First-principles data

1. amorphous HfO2 with 6.7 × 10¹⁴ F atoms/cm², reaction F* + Hf(NMe2)4 → NMe2* + HfF(NMe2)3 (Hf(NMe2)4 = tetrakis(dimethylamido)hafnium), in-plane cell area 1.19 nm², pressure of the gas 10 Pa: transition-state theory on rev-vdW-DF2//r²SCAN+rVV10 (remark: this method missed its lab check on sticking probabilities; crowded by its periodic images; one patch of a glass that a learned potential made; the product can fall back, so it assumes a further step that takes 1 s; the slab has a lower form) log10 of the net rate per site in s⁻¹, ignoring competing reactions (150 °C) -0.6, log10 of the net rate per site in s⁻¹, ignoring competing reactions (250 °C) 3.6, log10 of the net rate per site in s⁻¹, ignoring competing reactions (350 °C) 4.0, log10 of the net rate per site in s⁻¹, ignoring competing reactions (450 °C) 3.8
2. product state of O-H* + CoCp2 → O-Co(C5H5)* + CpH on a-SiO2 at 4.1 OH nm⁻², H2 adsorbed, surface cell area 1.45 nm²: r²SCAN+rVV10 (remark: one patch of a glass that a learned potential made; the precursor's own reaction is doubtful; the slab has a lower form) shortest distance from the molecule's H to the surface's Co 1.60 Å, elongation of the molecule's most stretched H-H bond on adsorption 14 %, net Bader charge of the adsorbed molecule 0.00 e
3. W(110) (clean surface), reaction [C4H9S]* + Hf(OiPr)4 → OiPr* + [C4H9S]Hf(OiPr)3 (Hf(OiPr)4 = tetraisopropoxohafnium) at a full inhibitor layer of butanethiol (bound by BuSH → C4H9S* + ½ H2; 6.1 per nm²), less one molecule per cell,, in-plane cell area 1.48 nm², pressure of the gas 10 Pa: transition-state theory on r²SCAN+rVV10 (remark: not checked against measurements; from a constrained structure, not a true saddle; the reference layer relaxed to a lower form; with estimated vibrations) log10 of the prefactor of the reaction from the adsorbed state in s⁻¹ (250 °C) 10.3, log10 of the rate constant of the reaction from the adsorbed state in s⁻¹ (250 °C) -53.7
4. bare TiN(100), reaction SiC3H9* + Cl* → SiC2H6Cl* + CH3* at a full inhibitor layer of chlorotrimethylsilane (bound by SiMe3Cl → SiC3H9* + Cl*; 2.2 per nm²), 1.78 nm² cell: r²SCAN+rVV10 Bader charge of the reacting Ti atom at the transition state 1.83 e, Bader charge of the reacting Si atom at the transition state 1.59 e, Bader charge of the reacting C atom at the transition state -0.49 e
5. Cu(111) (clean surface), inhibitor layer of dichlorodimethylsilane (bound by SiMe2Cl2 → SiC2H6Cl* + Cl*), 0.7 molecules per nm² in a 1.48 nm² surface cell: r²SCAN+rVV10 (remark: this layer may not form) mean length of the Si-Cu bonds to the surface 2.48 Å, mean length of the Cl-Cu bonds to the surface 2.54 Å, mean Bader charge of a molecule's largest adsorbed fragment -0.04 e, change in the cell's dipole moment from the uninhibited surface (positive if its positive end points outward) 0.22 e Å
6. Ru(10-10) (clean surface), reaction Ru(EtCp)2 → C14H17Ru* + H* (by C-H scission; Ru(EtCp)2 = bis(ethylcyclopentadienyl)ruthenium) at a full inhibitor layer of aniline (bound by aniline → C6H6N* + ½ H2; 3.3 per nm²), surface cell area 0.92 nm²: optB88-vdW//r²SCAN+rVV10 (remark: not checked against measurements; crowded by its periodic images; its electronic state is in doubt; r2SCAN+rVV10's magnetism here may be an artefact; the inhibitors move aside, over an unknown barrier) activation barrier (from the adsorbed state) 2.17 eV